Computed values

crystal, system, functional, remark, (+2/+1) charge transition level above the VBM of amorphous La₂O₃ [eV], depth of the (+2/+1) defect level below the conduction band edge of amorphous La₂O₃ [eV], (+2/+1) charge transition level above the VBM of amorphous SiO₂ [eV], depth of the (+2/+1) defect level below the conduction band edge of amorphous SiO₂ [eV], (+1/0) charge transition level above the VBM of amorphous La₂O₃ [eV], depth of the (+1/0) defect level below the conduction band edge of amorphous La₂O₃ [eV]
"near-interfacial V_O in an amorphous La₂O₃/SiO₂ bilayer, both layers amorphous", "3.3 Å into the amorphous SiO2 from interface 1, at a site bonded to 2 Si", HSE, one site in one model; a metastable level; this method missed its lab check, 1.12, 3.60, 3.14, 4.33, 0.27, 4.45